First-principles data

According to r²SCAN+U, KLa₂CuO₄ [P3̄m1] has a magnetic moment per atom of 0.00 μB/atom.
According to HSE06 hybrid DFT, HgGaAlSiAs₄ [I4̄] has a volume of 23.4 A^3/atom.
According to r²SCAN, intrinsic part, bands filled at 300 K, Rh₄Pd₅Ge [P4/m] has a r2SCAN SHC of 520 ħ/e S/cm and a σSH (r2SCAN, spin ∥ spin current) of 283 ħ/e S/cm.
At the r2SCAN meta-GGA level, AlCrP₂O₂N₄ [Cm] shows a calculated band gap of 2.75 eV.